## initially clean Si(100)-p(2×2) with buckled dimers after adsorption of 6.8 Cl atoms per nm², 1.18 nm² supercell
r²SCAN+rVV10 results
remark: this method missed its lab check on level shifts
shift of the vacuum level from the unmodified surface, relative to the potential deep in the slab: 0.66 eV

## aminated m-HfO2(001) surface with 3.8 bridging NH2 and 3.8 bridging OH groups per nm², following uptake of 7.6 HCl molecules per nm², 1.05 nm² supercell
r²SCAN+rVV10 results
remark: a rebuilt layer, which a real surface needn't reach; the starting surface has a lower form
shift of the vacuum level from the unmodified surface, relative to the potential deep in the slab: 0.51 eV

## restructured a-SiO2 terminated by free OH after adsorption of 4.1 HF molecules per nm², 1.45 nm² supercell
HSE06//r²SCAN+rVV10 results
remark: a rebuilt layer, which a real surface needn't reach; one patch of a glass that a learned potential made
shift of the vacuum level from the unmodified surface, relative to the potential deep in the slab: 0.16 eV

## rearranged form of fluorinated rutile TiO2(110), with terminal F and bridging F, after replacing 5.2 O per nm² by 2 F each, 1.15 nm² supercell
rev-vdW-DF2//r²SCAN+rVV10 results
remark: a rebuilt layer, which a real surface needn't reach; sensitive to the slab's thickness
shift of the vacuum level from the unmodified surface, relative to the potential deep in the slab: 0.38 eV